Simulation summary

hybrid DFT (HSE06) run on h-BN [P63/mmc], interstitial H next to interstitial H, at the measured lattice, charge 0, nearly C2h symmetry finished: H–H bond length at the defect = 0.735 Å
hybrid DFT (HSE06) run on 2H-molybdenum(IV) sulfide [P6_3/mmc, #194], H interstitial adjacent to a H interstitial, 2H polytype, at the measured lattice, charge 0, Ci symmetry finished: H–H bond length at the defect = 0.752 Å
HSE06 at r2SCAN's lattice run on HfSiO4 [I41/amd], interstitial H next to interstitial H, charge 0, C2 symmetry finished: H–H bond length at the defect = 0.734 Å